| compound | symmetry | system | method | work function φ [eV] |
|---|---|---|---|---|
| hexagonal Re₃B₄ | No. 194 | (101̄0) surface | r²SCAN | 4.89 |